{"compound": "asymmetric 48.9° grain boundary (1 -4 0)/(-10 -2 7) (Σ51) in bcc W", "method": "r2SCAN + Landauer transport", "remark": "this method missed its lab check", "resistance–area product (RA) [fΩ m²]": 1.66, "average electron reflection coefficient, incident from the (1 -4 0) grain [%]": 59.8, "average electron reflection coefficient, incident from the (-10 -2 7) grain [%]": 57.3, "areal Landauer conductance [×10¹⁵ S/m²]": 0.3517}
{"compound": "the fcc Ir(111) / 3.5 N atoms per nm² / fcc Ir(111) junction", "system": "listed from the bottom up, close-packed rows parallel, the two leads aligned", "method": "r2SCAN + Landauer transport", "remark": "this method missed its lab check on sharp joins of pure metals; an idealized interface", "resistance–area product (RA) [fΩ m²]": 0.266, "average reflection probability R [%]": 33.6, "areal Landauer conductance [×10¹⁵ S/m²]": 1.259}
{"compound": "the asymmetric 52.2° grain boundary (5 -11 3)/(-5 -9 7) (Σ31) in fcc Rh", "method": "r2SCAN + Landauer transport", "remark": "this method missed its lab check", "resistance–area product (RA) [fΩ m²]": 0.396, "average electron reflection coefficient, incident from the (5 -11 3) grain [%]": 48.8, "average electron reflection coefficient, incident from the (-5 -9 7) grain [%]": 46.7, "areal Landauer conductance [×10¹⁵ S/m²]": 1.206}
{"compound": "symmetric tilt grain boundary in hcp Ru with tilt axis [1-100] and grain boundary plane (11-23)", "method": "r2SCAN + Landauer transport", "remark": "this method missed its lab check; may not be converged", "resistance–area product (RA) [fΩ m²]": 0.649, "average reflection probability R [%]": 53.0, "areal Landauer conductance [×10¹⁵ S/m²]": 0.8171}